First-principles data

r²SCAN on HSE06 geometries run on aluminum nitride AlN, Ge_{Al}-Be_{Al}, charge +1, spin 1/2, about C1 symmetry, nucleus: N with 3 Al at 1.88 to 1.89 Å, with the most spin finished: ¹⁴N quadrupole coupling constant e²qQ/h = 5.40 MHz, Voronoi atomic spin population ρ = 0.725 electrons